Computed values

| Compound | Symmetry | Functional | Remark | Result | experiment |
|---|---|---|---|---|---|
| Ca4MnF10 | R-3m, no. 166 | r2SCAN+U | - | largest site-resolved magnetic moment 4.36 μ_B; saturation magnetisation μ_0M_s 0.00 T; FM stabilisation energy against the most favourable competing order -4 meV per magnetic atom | - |
| MnFe3Si4 | R3 | r2SCAN | - | largest site-resolved magnetic moment 2.23 μ_B; saturation magnetisation μ_0M_s 0.68 T; spin polarization ratio at the Fermi energy (absolute value) 80 %; FM stabilisation energy against the most favourable competing order 12 meV per magnetic atom | - |
| Ba16Sc7ZrMo8O48 | I4/mmm, no. 139 | r2SCAN+U | the magnetic order is undecided | largest site-resolved magnetic moment 1.07 μ_B; saturation magnetisation μ_0M_s 0.03 T; FM stabilisation energy against the most favourable competing order -10 meV per magnetic atom | - |
| L10 MnPd | P4/mmm | r2SCAN | - | largest site-resolved magnetic moment 4.12 μ_B; saturation magnetisation μ_0M_s 0.00 T; spin polarization ratio at the Fermi energy (absolute value) 0.00 %; FM stabilisation energy against the most favourable competing order -162 meV per magnetic atom | MnPd (CuAuI type, P4/mmm): ordered moment = 4.4 μB (for Mn, 298 K, neutron diffraction) |
| Mn2Os(CN)6 | P-31m, no. 162 | r2SCAN | - | largest site-resolved magnetic moment 4.23 μ_B; saturation magnetisation μ_0M_s 0.00 T; FM stabilisation energy against the most favourable competing order -12 meV per magnetic atom | - |
| NaCuZr2F11 | P-1 | r2SCAN+U | the magnetic order is undecided | largest site-resolved magnetic moment 0.83 μ_B; saturation magnetisation μ_0M_s 0.06 T; FM stabilisation energy against the most favourable competing order 0.0 meV per magnetic atom | - |
| YAl | Cmcm | r2SCAN+rVV10 | the magnetic order is undecided | largest site-resolved magnetic moment 0.16 μ_B; saturation magnetisation μ_0M_s 0.10 T; spin polarization ratio at the Fermi energy (absolute value) 22 % | - |
| Cr2Ni | P42/mnm, no. 136 | r2SCAN | - | largest site-resolved magnetic moment 2.83 μ_B; saturation magnetisation μ_0M_s 0.00 T; spin polarization ratio at the Fermi energy (absolute value) 0.00 % | - |
| Ti4VO8 | P1, no. 1 | r2SCAN+U | - | largest site-resolved magnetic moment 1.87 μ_B; saturation magnetisation μ_0M_s 0.00 T; FM stabilisation energy against the most favourable competing order -13 meV per magnetic atom | - |
| LaCo2Ge2 | I4/mmm, no. 139 | r2SCAN | - | largest site-resolved magnetic moment 1.15 μ_B; saturation magnetisation μ_0M_s 0.00 T; spin polarization ratio at the Fermi energy (absolute value) 0.00 %; FM stabilisation energy against the most favourable competing order -25 meV per magnetic atom | - |
| Sc8V7WO32 | P1, no. 1 | r2SCAN | the magnetic order is undecided | largest site-resolved magnetic moment 0.70 μ_B; saturation magnetisation μ_0M_s 0.00 T; FM stabilisation energy against the most favourable competing order -1 meV per magnetic atom | - |
| Hg3Cd8WTe12 | P1, no. 1 | r2SCAN+rVV10 | the magnetic order is undecided | largest site-resolved magnetic moment 2.22 μ_B; saturation magnetisation μ_0M_s 0.00 T; spin polarization ratio at the Fermi energy (absolute value) 0.00 %; FM stabilisation energy against the most favourable competing order -4 meV per magnetic atom | - |
| WMo2O6 | P42/mnm, no. 136 | r2SCAN | - | largest site-resolved magnetic moment 0.84 μ_B; saturation magnetisation μ_0M_s 0.00 T; FM stabilisation energy against the most favourable competing order -48 meV per magnetic atom | - |
| NdMn4Si2 | P42/mnm, no. 136 | r2SCAN | 4f moments left out | largest site-resolved magnetic moment 3.59 μ_B; saturation magnetisation μ_0M_s 0.00 T; spin polarization ratio at the Fermi energy (absolute value) 0.00 %; FM stabilisation energy against the most favourable competing order -208 meV per magnetic atom | - |
| Pu8P4HCl8 | R3m, no. 160 | r2SCAN+rVV10 | the magnetic order is undecided | largest site-resolved magnetic moment 4.89 μ_B; saturation magnetisation μ_0M_s 0.00 T; spin polarization ratio at the Fermi energy (absolute value) 0.00 % | - |
| La3Nd2Sn4 | P21/c, no. 14 | r2SCAN+rVV10 | 4f moments left out; the magnetic order is undecided | largest site-resolved magnetic moment 0.11 μ_B; saturation magnetisation μ_0M_s 0.03 T; spin polarization ratio at the Fermi energy (absolute value) 23 % | - |
| Ta4MoS10 | Cmcm | r2SCAN+rVV10 | the magnetic order is undecided | largest site-resolved magnetic moment 0.33 μ_B; saturation magnetisation μ_0M_s 0.08 T; spin polarization ratio at the Fermi energy (absolute value) 46 %; FM stabilisation energy against the most favourable competing order 0.0 meV per magnetic atom | - |
| Mg2NiIrO6 | R3, no. 146 | r2SCAN | - | largest site-resolved magnetic moment 1.30 μ_B; saturation magnetisation μ_0M_s 0.12 T; FM stabilisation energy against the most favourable competing order -207 meV per magnetic atom | - |